Simulation summary

Q: What does r2SCAN give for a neutral O vacancy (VO) (next to 1 Hf, 1 Nb and 1 Ti) in HfNbTi₂O₈ (C222, No. 21) (36 atoms/cell)?
A: The DOS within ~0.4 eV of EF is 0.373 states/eV per atom, the degree of spin polarisation around EF is 56.27 %, the total spin moment ms of the cell is 2.775 μ_B and the largest atomic spin magnetic moment is 0.348 μ_B.

Q: What does vdW-DF3-opt2 give for L12 Pt₃In (Pm-3m, No. 221)?
A: The DOS within ~0.4 eV of EF is 0.712 states/eV per atom.

Q: What does r2SCAN+SOC give for a neutral Ir vacancy (VIr) (next to 12 Ir) in Ir₃Ni (P4/mmm, No. 123) (32 atoms/cell)?
A: The DOS within ~0.4 eV of EF is 1.134 states/eV per atom.

Task: estimate the HSE06 result for Zr substituting for V in A15 V3Pt (Pm-3n) (1 in 24).
Answer: DOS within ~0.4 eV of EF 0.746 states/eV per atom

Q: What does r2SCAN give for a neutral Ga vacancy in Sc3GaO (P63/mmc) (30-atom cell)?
A: The DOS within ~0.4 eV of EF is 0.915 states/eV per atom.

Q: What does HISS+SOC give for a neutral Nb vacancy (VNb) (site 1 of 2) in TaNb₂MoS₈ (Pmm2, No. 25) (24 atoms/cell)?
A: The DOS within ~0.4 eV of EF is 0.316 states/eV per atom.

Q: What does PBEsol give for a substitutional C impurity at the N site (CN) (site 1 of 3) in HfNb₂N₃ (P-6m2, No. 187) (1 out of 24)?
A: The DOS within ~0.4 eV of EF is 0.288 states/eV per atom.

Task: estimate the r2SCAN result for a substitutional Bi impurity at the Pd site (BiPd) (4-fold site) in Co₃Pd₂CuSe₈ (R3m, No. 160) (1 out of 4).
Answer: DOS within ~0.4 eV of EF 0.390 states/eV per atom